Calculated properties

Compound, System, Theory, Remark, ω_harm (lowest mode of the band) [cm^-1], Maximum harmonic wavenumber among the band's modes [cm^-1]
hydroxylated (101) face of α-cristobalite SiO₂ with 4.9 OH nm⁻² present as single silanols, "band of the bend of OH bonded to Hf (2 modes per cell) at the reacting site before the step Hf-O-H* + Zr(NMe2)4 → Hf-O-Zr(NMe2)3* + HNMe2 (earlier: HfCl4 binds at O-H and loses Cl as HCl, then H2O replaces the grafted group's Cl with OH, releasing HCl (three times)), A_cell = 1.6 nm²", r2SCAN+rVV10, "such values missed their lab check in r2SCAN+rVV10; less sure, as it couples to atoms that were held", 625, 653
β-Si₃N₄(101̄0) with 4.5 NH₂/nm² and 4.5 NH/nm², "band of the Si-N stretch of NH2 bonded to Si (3 modes per cell), A_cell = 1.3 nm²", r2SCAN+rVV10, such values missed their lab check in r2SCAN+rVV10, 846, 866
bare Ir(111), "band of the skeletal bend at N bonded to two C, Ir and Ti (mixed with the skeletal bend at Ti bonded to three Ir and three N; the lower in wavenumber of 2 such; 2 modes per cell) at the reacting site after the step Ti(NMe2)4 → Ti(NMe2)3* + NMe2*, 1.0 nm² cell", r2SCAN+rVV10, such values missed their lab check in r2SCAN+rVV10; the product may have lower forms, 468, 477
Ru(0001) with hcp-site O at one-quarter-monolayer coverage in a (2×2) arrangement, "band of the rock of CH3 bonded to Si (mixed with the antisymmetric Si-C stretch of CH3 bonded to Si; the 3rd highest in wavenumber of 3 such; 3 modes per cell) at the reacting site after the step SiMe3(NMe2) → SiMe3* + NMe2*, A_cell = 1.0 nm²", r2SCAN+rVV10, such values missed their lab check in r2SCAN+rVV10; the product may have lower forms, 662, 695
hydroxylated α-Al₂O₃(0001) with a bridging OH density of 15.3 nm⁻², "band of the rock of CH3 bonded to Al (the 2nd highest in wavenumber of 3 such; 4 modes per cell) at the reacting site after the step O-SiMe3* + Al2Me6 → O-Al2Me5* + SiMe4 (earlier: SiMe3(NMe2) binds at O-H and loses NMe2 as HNMe2), A_cell = 1.4 nm²", r2SCAN+rVV10, such values missed their lab check in r2SCAN+rVV10; the product may have lower forms, 717, 747
bare Cu(110), "band of the antisymmetric C-H stretch of CH3 bonded to Si (6 modes per cell) at the reacting site after the step SiMe3(NMe2) → SiMe3* + NMe2*, 1.1 nm² cell", r2SCAN+rVV10, such values missed their lab check in r2SCAN+rVV10; the product may have lower forms, 3056, 3099
clean Ge(100)-p(2×2) with buckled dimers, "band of the C-H stretch of CH3 bonded to N (the higher in wavenumber of 2 such; 2 modes per cell) at the reacting site after the step SiMe3(NMe2) → SiMe3* + NMe2*, A_cell = 1.3 nm²", r2SCAN+rVV10, the product may have lower forms, 2993, 3003
clean Mo(110) surface, "band of the bend of CH bonded to two C and two Mo (mixed with the bend of CH bonded to two C and Mo; C-C stretch of CH bonded to two C and Mo; the 4th highest in wavenumber of 7 such; 2 modes per cell) at the reacting site before the step C5H5* → C5H4* + H* (earlier: Cp is adsorbed alone), A_cell = 1.1 nm²", r2SCAN+rVV10, such values missed their lab check in r2SCAN+rVV10, 1029, 1052